DFT results

With r2SCAN, we obtain for ZrNbCu2Sn4 (P4mm) a formation energy from the elements of -0.17 eV per atom.
With r2SCAN, we obtain for Ba2ZrO4 (Pbam) a mean Bader effective charge Q_B of Ba of 1.53 e, a mean Bader effective charge Q_B of Zr of 2.62 e and a mean Bader effective charge Q_B of O of -1.42 e.
Calculations on Ag7As (Fm-3m) with r2SCAN yield an optical absorption per unit volume of a small spherical particle in water between 400 and 700 nm of 23 μm²/μm³ and an optical absorption per unit volume of a small spherical particle in water between 700 and 1350 nm of 2.8 μm²/μm³.
Calculations on Sr3Ag2Zn2 (C2/m) with r2SCAN yield a silver electric field gradient (V_zz) of -5.74 ×10²¹ V/m², an EFG asymmetry (Ag) of 0.98, a zinc electric field gradient (V_zz) of 4.30 ×10²¹ V/m², an EFG asymmetry (Zn) of 0.66, a size of the Zn NMR quadrupolar coupling C_Q of 12.7 MHz and a highest-frequency Zn NQR line of 3.55 MHz.
With r2SCAN, we obtain for VMoP2 (Imm2) a plasma energy ħω_p of 4.06 eV, a v_F,rms of 4.17 ×10⁵ m/s, a product of electrical resistivity ρ and carrier mean free path λ of 13.0 ×10⁻¹⁶ Ω m², a minimum plasma frequency of 3.84 eV, a maximum plasma energy ħω_p of 4.32 eV and a ρλ product along the best axis of 12.0 ×10⁻¹⁶ Ω m².
Calculations on Ra2Cu2VF12 (P-1) with r2SCAN+U yield an average volume per atom of 14.1 Å^3/atom.
With r2SCAN+rVV10 shifted to the HSE06 gap, we obtain for Na3La2SmS6 (C2/m) a long-wavelength index of refraction of 2.23, an electronic contribution to the dielectric constant of 4.98, a n(589 nm) of 2.35, a birefringence in the long-wavelength limit of 0.119, a birefringence Δn at 589 nm of 0.142 and a V_d of 14.
Calculations on Cs3Rb3ZnCoO5 (Cm) with HSE06 yield a theoretical minimum direct band gap of 2.72 eV.
With r2SCAN+U, we obtain for K3Sr2NpO6 (C2/m) a magnetic polarization J of 0.11 T.
Calculations on NaMo3O4(PO4)3 (P-1) with HSE06 yield a theoretical minimum direct band gap of 2.18 eV.
Calculations on Sr3Fe2ZrO9 (P-3m1) with r2SCAN+U yield a DOS(E_F) of 0.056 per eV per atom.
With r2SCAN, we obtain for Pt2CuAg (R-3m) a ρλ product along the least favorable axis of 16.0 ×10⁻¹⁶ Ω m².